crystal, symmetry, case, method, remark, directionally averaged hole effective mass (harmonic mean) [m_e]
Cs2AgGaCl6, "P-3m1, No. 164", "+2.4% uniaxial strain along [0001], other dimensions held", SCAN, doubtful, 4.774
ordered Sn0.5Ge0.5S, "P21/m, No. 11", -, DFT-LDA, -, 0.460
ordered Ge1.5Si1.5N4, "Cc, No. 9", +2% biaxial strain in the (010) plane, DFT (PBE), doubtful, 1.610
Cs2NaF3, "P-3m1, No. 164", -, DFT (PBEsol), doubtful, 2.304